Simulation summary

According to r²SCAN+rVV10, the reaction NH3(g) + H* → NH2* + H2(g) (exchange with a surface group; the molecule's H atom bonds to the surface group's H atom, and the rest of the molecule stays on the surface) at a surface Ga atom on otherwise clean GaN(10-10) (1.32 nm² cell) has a Bader net atomic charge on the reacting Ga atom, transition state of 1.66 e and a Bader net atomic charge on the reacting N atom, transition state of -1.28 e.